Computed values

Cu3(CO3)2(OH)2 (P21/c)
functional: r2SCAN meta-GGA
effective density of states in the valence band at 300 K: 8.5e+20 per cm³
VB1–VB2 splitting in the spin channel of the VBM: 0.00 eV
energy distance to the opposite-spin VBM: 0.09 eV

Zn<sub>4</sub>ScY (F-43m)
functional: r2SCAN meta-GGA
atomic volume: 18 Å³/atom

Y2Rh5InGa2 (P4/mbm)
functional: r2SCAN meta-GGA
atomic volume: 17 Å³/atom

MgCu2Zn4 (I4/mmm)
functional: r2SCAN meta-GGA
density of electronic states at ε<sub>F</sub>: 0.30 per eV per atom

In<sub>2</sub>Ca<sub>5</sub>N<sub>4</sub> (Cmce)
functional: r2SCAN meta-GGA
Bader partial charge averaged over Ca sites: 1.39 e
Bader partial charge averaged over In sites: 0.33 e
Bader partial charge averaged over N sites: -1.87 e

Ru<sub>5</sub>HfSc<sub>4</sub> (P4/mmm)
functional: r2SCAN meta-GGA
average interband contribution to Im(ε) in the 800–2500 nm range: 9.5

Fe5Ni6Ir (Immm)
functional: r2SCAN meta-GGA
minimum iron–nickel bond distance d<sub>min</sub>: 2.49 angstrom
first-neighbor distance r(Fe–Fe): 2.51 angstrom
minimum iron–iridium bond distance d<sub>min</sub>: 2.54 angstrom

MnFeTe4 (P2/m)
functional: r2SCAN+rVV10
ρλ along the worst axis: 20.0 ×10⁻¹⁶ Ω m²
spin polarization of the current: 66 %

PtPdGe<sub>2</sub> (Pmn2<sub>1</sub>)
functional: r2SCAN meta-GGA
stiffness matrix element C<sub>44</sub>: 87.2 GPa
stiffness matrix element C<sub>55</sub>: 67.2 GPa
stiffness matrix element C<sub>66</sub>: 71.6 GPa

Al<sub>9</sub>Co<sub>2</sub>Eu (P6/mmm)
functional: r2SCAN meta-GGA
EFG V<sub>zz</sub> (Eu): -4.68 ×10²¹ V/m²
quadrupole asymmetry parameter for europium: 0.00
unsigned quadrupole coupling constant (QCC) of Eu: 102 MHz
highest nuclear quadrupole resonance frequency of europium: 30.7 MHz
EFG V<sub>zz</sub> (Co): -2.69 ×10²¹ V/m²
quadrupole asymmetry parameter for cobalt: 0.00

Zn<sub>15</sub>Cu<sub>4</sub>Mn (P4/mmm)
functional: r2SCAN meta-GGA
3d-projected local density of states at the Fermi level per eV per manganese atom: 0.70
3d-projected local density of states at the Fermi level per eV per copper atom: 0.051
3d-projected local density of states at the Fermi level per eV per zinc atom: 0.006

NiCu<sub>2</sub>YSr<sub>2</sub>O<sub>7</sub> (Ima2)
functional: r2SCAN+U
enthalpy of formation: -2.2 eV/atom

RhCuK<sub>2</sub>Br<sub>6</sub> (Fm-3m)
functional: r2SCAN+rVV10
atomic volume: 26 Å³/atom

RuMnCr<sub>2</sub> (P4mm)
functional: r2SCAN meta-GGA
unsigned quadrupole coupling constant (QCC) of Ru: 41.9 MHz
highest nuclear quadrupole resonance frequency of ruthenium: 12.6 MHz

LaIrSb (P-62m)
functional: r2SCAN meta-GGA
enthalpy of formation: -0.9 eV/atom

BaCaH<sub>2</sub>P<sub>2</sub>O<sub>8</sub> (P2<sub>1</sub>/c)
functional: r2SCAN shifted to the HSE06 gap
long-wavelength refractive index: 1.64
high-frequency dielectric constant: 2.70
n(589 nm): 1.65
long-wavelength birefringence: 0.020
birefringence (λ = 589 nm): 0.020
V-number: 77

CuPt<sub>6</sub>Mn<sub>5</sub> (Immm)
functional: r2SCAN meta-GGA
number of electrons in occupied 3d states per Mn atom: 5.5
manganese 3d band centre (filled states only, Fermi level at zero): -3.24 eV
number of electrons in occupied 5d states per Pt atom: 9.1
platinum 5d band centre (filled states only, Fermi level at zero): -3.50 eV
number of electrons in occupied 3d states per Cu atom: 9.7
copper 3d band centre (filled states only, Fermi level at zero): -2.43 eV

Hf<sub>2</sub>PaSe<sub>6</sub> (C2/m)
functional: r2SCAN+rVV10
Pa atomic magnetic moment μ(Pa): 0.68 μB

Cu<sub>10</sub>YLa (Pmmm)
functional: r2SCAN meta-GGA
Bader partial charge averaged over La sites: 1.47 e
Bader partial charge averaged over Y sites: 1.75 e
Bader partial charge averaged over Cu sites: -0.32 e

CeSbS (P4/nmm)
functional: r2SCAN+rVV10
atomic volume: 25 Å³/atom

Bi<sub>3</sub>Pd<sub>4</sub>Ba<sub>2</sub>Li (P-4m2)
functional: r2SCAN+rVV10
density of electronic states at ε<sub>F</sub>: 0.44 per eV per atom

AlRu<sub>2</sub>P (P4/mmm)
functional: r2SCAN meta-GGA
bare conduction-electron plasma energy E<sub>p</sub>: 5.66 eV
minimum unscreened ħω_p over polarizations: 4.53 eV
lowest volume plasmon energy E<sub>p</sub>: 23.66 eV
fraction of incident sunlight absorbed by an opaque specimen: 48 %
VLT (10 nm film): 31 %
hyperbolic spectral bandwidth Δ(ħω): 0.00 eV

Pt<sub>2</sub>PdMn (I4/mmm)
functional: r2SCAN meta-GGA
ω<sub>p</sub>: 4.22 eV
rms electron group velocity at E<sub>F</sub>: 2.93 ×10⁵ m/s
product of resistivity and mean free path: 9.92 ×10⁻¹⁶ Ω m²
ω<sub>p</sub>,min: 3.24 eV
ω<sub>p</sub>,max: 4.64 eV
resistivity scaling figure of merit ρλ for the best axis: 8.67 ×10⁻¹⁶ Ω m²

Ag<sub>4</sub>SrSb<sub>2</sub> (R-3m)
functional: r2SCAN meta-GGA
average interband contribution to Im(ε) in the 800–2500 nm range: 4.4